Q: What does PBEsol give for SnGe2O6 in C2/c (+1% biaxial strain in the (001) plane, other dimensions held)?
A: The average nearest-neighbor distance ⟨dNN⟩ is 1.784 Å, the distance from tin to the closest atom in its first coordination shell is 1.995 Å and the distance from tin to the furthest atom in its first coordination sphere is 2.157 Å.

Task: estimate the PET-OMat-S (machine-learned potential) result for BiCo6InN2 in P4/mmm.
Answer: incompressibility 165 GPa